DFT results

1. Al3Ga3In2N8 [#6], -3% (001) biaxial strain: r²SCAN mean electron mass 0.23 m_e
2. Pb2ScNbO6 [P4/mmm]: GGA-PBEsol (remark: doubtful) mean electron mass 0.43 m_e
3. ordered In0.75Ga0.25Se [#156], -0.5% strain applied along the [1-100] axis: PBE+D3(BJ) mean electron mass 0.07 m_e
4. Sc4ZnCdO8 [#216]: GGA-PBE mean electron mass 0.40 m_e
5. GeZr2O6 [C222]: GGA-PBEsol mean electron mass 0.77 m_e
6. Zn2SnGeN4 [Pc]: DFT-LDA mean electron mass 0.13 m_e
7. HfSnO4 [P21/m], +1% biaxial strain in the (010) plane, other dimensions held: GGA-PBEsol mean electron mass 0.41 m_e
8. Sn2CdO3 [#12], -2.4% strain applied along the [010] axis: r²SCAN mean electron mass 0.40 m_e